Calculated properties

With RPBE//rev-vdW-DF2, we obtain for NO/IrSi(011), Si-terminated (axes b < a < c) (surface cell area 1.57 nm²) (remark: not checked against measurements; the program warned about an electronic state) a mean adsorption energy (per adsorbate, negative for favorable adsorption) at a surface density of 10.2 nm⁻² of -0.70 eV.
Calculations on interstitial N at the (10 -6 -4 1)/(8 -6 -2 -9) asymmetric grain boundary (70°) of hcp Ru (rank 42 among 130 sites, lowest MLIP energy first, solute density 0.99 nm⁻²) with LAK + Landauer transport (remark: the same calculation in r2SCAN missed its lab check on pure metals' clean boundaries) yield an added area-specific resistance vs. the undoped boundary of 0.079 fΩ m², a Sharvin-corrected specific resistance of 0.844 fΩ m², an electron reflection coefficient R (mean), (10 -6 -4 1) side incidence of 54.4 %, an electron reflection coefficient R (mean), (8 -6 -2 -9) side incidence of 59.9 % and a ballistic Landauer conductance per unit area of 0.6769 ×10¹⁵ S/m².